Computed values

MgLuZn (P-62m, hexagonal) was studied in r2SCAN-L, where its mean atomic volume equals 21.1 Å³/atom.

LuHfPd2 (Pm) was studied in r²SCAN, where its mean atomic volume equals 19.5 Å³/atom.

Within HSE06, Al4NPAs2 (P-42m) (+2% biaxial strain in the (001) plane) is found to have a mean atomic volume of 18.7 Å³/atom.

RuAl5 (P-62m, hexagonal) was studied in HISS, where its mean atomic volume equals 14.5 Å³/atom.